1. Fe2CaSi2 (space group I4/mmm): r2SCAN highest magnetic moment on any atom 2.35 μB, magnetic polarization J 0.00 T, magnitude of the spin polarisation P at the Fermi energy 0.00 %, lowest energy among non-FM spin configurations, referenced to FM -7 meV per magnetic atom
2. DyTiSbO6 (space group Pna21): r2SCAN (remark: 4f moments left out) magnetic moment per atom 0.00 μ_B/atom
3. Fe2DySi2 (space group I4/mmm): r2SCAN (remark: 4f moments left out) highest magnetic moment on any atom 2.60 μB, magnetic polarization J 0.75 T, magnitude of the spin polarisation P at the Fermi energy 12 %, lowest energy among non-FM spin configurations, referenced to FM 38 meV per magnetic atom
4. Zn4MgTe5 (space group I-4), temperature: 600, bands: hse06, carriers: electrons, doping: 19: perturbation theory (r2SCAN) ε∞ (AMSET input) 7.1
5. Ni3CoSi8 (space group Pm-3m): r2SCAN degree of cancellation of the positive thermal expansivity contribution by negative-γ phonon modes at T = 300 K (r2SCAN meta-GGA) 0.00 %, orientationally averaged coefficient of linear thermal expansion αL at 300 K from fully quasiharmonic r²SCAN calculations 9.5 ppm/°C, thermal stress coefficient on Si (CTE from r2SCAN) 2.03 MPa/K
6. Sc3AsTe3 (space group P21/m): r2SCAN+rVV10 (remark: without scattering by electrons) lattice thermal conductivity along the a axis at 300 K from the Boltzmann transport equation with r2SCAN 3.46 W/mK, κph(300 K) parallel to b from the Peierls–Boltzmann equation at the r²SCAN level 6.47 W/mK, lattice thermal conductivity along [001] at 300 K obtained by solving the BTE with r2SCAN force constants 3.46 W/mK, direction-averaged phonon thermal conductivity of the isotopically pure crystal at 300 K from the Boltzmann transport equation with r2SCAN 4.56 W/mK, r2SCAN-BTE phonon thermal conductivity at 300 K, maximised over all directions 6.47 W/mK
7. Cd4Se3S (space group Pmn21): r2SCAN+rVV10 rigidity modulus 14 GPa, E-modulus 40 GPa
8. Li2Ta4O11 (space group R-3c), (10-11) surface: r2SCAN+rVV10 E_surf 1.38 J/m²
9. Sc3N2S (space group P-3m1): r2SCAN volume per atom 13.3 Å^3/atom
10. BiIn2Ba (space group Cmcm): r2SCAN+rVV10 density ρ 7.06 g/cm^3, energy relative to the most stable decomposition products 50 meV/atom, cohesive energy 3.10 eV per atom, total DOS at the Fermi energy 0.39 per eV per atom
11. SnGa2Te (space group I-42d): r2SCANh calculated energy band gap 0.75 eV
12. InHfCu2 (space group Fm-3m): r2SCAN degree of current spin polarization (negative when minority-spin dominated) 0.00 %, smallest unscreened plasma frequency for any polarisation direction 5.65 eV, ħω_p (largest principal component) 5.65 eV, ρ × λ 12.5 10⁻¹⁶ Ω m², resistivity × electron MFP, best axis 12.5 10⁻¹⁶ Ω m², (ρλ)_max (worst axis) 12.5 10⁻¹⁶ Ω m²
13. Sr2CuSb2O8 (space group C2/m): Boltzmann equation in r2SCAN+U κC/(κP + κC) at T = 300 K (r2SCAN+U phonon BTE) 4.00 %, mean relative phonon linewidth at 300 K (BTE, r2SCAN+U) 1.70 %
14. half-Heusler TiPtSn (space group F-43m), start: r²SCAN: GW (G0W0 from r2SCAN) calculated energy band gap 0.99 eV
15. Zr4ScN4 (space group I4/m): r2SCAN density ρ 6.41 g/cm^3, energy relative to the most stable decomposition products 44 meV/atom, cohesive energy 6.88 eV per atom, total DOS at the Fermi energy 0.37 per eV per atom
16. Ta2Ca4O9 (space group P21/c): HSE06, of the electrons alone, at long wavelengths Δn 0.039, index of refraction 1.940
17. NiAs-type VP: r2SCAN formation energy from the elements -0.92 eV per atom [measured: formation enthalpy = -255.2 kJ/mol (298 K)]
18. HfMgO3 (space group R3c): Boltzmann equation in r2SCAN fractional contribution of intermode tunnelling to κph at T = 300 K from the phonon Boltzmann equation in r2SCAN 2.29 %, ratio of largest to smallest principal lattice thermal conductivity at 300 K from the phonon Boltzmann equation at the r²SCAN level 1.20, lowest directional κL at 300 K (r2SCAN) 11.34 W/mK, mean fractional phonon linewidth at T = 300 K from r²SCAN Boltzmann transport calculations 1.33 %, average κL at 300 K (BTE, r2SCAN) 12.07 W/mK
19. chalcopyrite AlCuSe2 (space group I-42d): r2SCAN r2SCAN-BTE phonon thermal conductivity at 300 K, maximised over all directions 6.12 W/mK
20. Lu2CoGa8 (space group P4/mmm): r2SCAN, from the Fermi surface directionally averaged Drude plasma energy 5.19 eV
21. Mg4RbP3 (space group R-3m): r2SCAN+rVV10 formation energy from the elements -0.78 eV per atom
22. SnCdAg2Te4 (space group I-42m): Boltzmann equation in r2SCAN+rVV10 coherence fraction κC/(κP + κC) at 300 K in vdW-corrected r2SCAN 10.07 %, ratio of largest to smallest principal lattice thermal conductivity at 300 K from the phonon Boltzmann equation at the r²SCAN level 1.20, lattice thermal conductivity along the least conductive direction at 300 K (BTE, r2SCAN) 0.83 W/mK, mean relative phonon linewidth at 300 K (dispersion-corrected r2SCAN) 5.1 %, average κL at 300 K (BTE, r2SCAN) 0.94 W/mK
23. Au2Ti (space group I4/mmm): r2SCAN magnetic moment per atom 0.00 μ_B/atom
24. Mn4Al11 (space group P-1), (111) surface: r2SCAN E_surf 1.49 J/m²